Calculated properties

| Crystal | Symmetry | Method | Remark | Result |
|---|---|---|---|---|
| IrTl/amorphous Al2O3 interface | - | r2SCAN meta-GGA | a learned potential made the glass | vacuum WF of the gate electrode with the dielectric removed 3.61 eV; unrelaxed work of separation 0.354 J m⁻² |
| cubic ScB12(100) on top of MgCu2-type ScNi2(100) | - | r2SCAN+rVV10 | - | work of interfacial separation 4.22 J m⁻²; shortest nearest-neighbour distance across the interface 1.94 Å; work function of ScB12 minus that of ScNi2 1.89 eV |
| Be3ZnTe4 | P-43m | r2SCAN meta-GGA | - | compression modulus 57 GPa |
| hexagonal AuSn(10-11) on top of hexagonal Be(10-10) | - | r2SCAN+rVV10 | - | work of interfacial separation 2.22 J m⁻²; shortest nearest-neighbour distance across the interface 2.22 Å; work function of AuSn minus that of Be 0.141 eV |